DFT results

DFT-LDA gives Sr4Ag4TeS3Br4 (I4mm) (remark: doubtful: it includes the strain energy of another functional's geometry) a mixing enthalpy with respect to P4/nmm SrAgTeBr and P4/nmm SrAgSBr of -5.008 meV atom⁻¹.
PET-OMAD-S (machine-learned potential) gives Sr2Ag2TeSBr2 (Imma) (remark: doubtful: the cell and its end members may not have kept one structure) a mixing enthalpy with respect to P4/nmm SrAgTeBr and P4/nmm SrAgSBr of 0.386 meV atom⁻¹.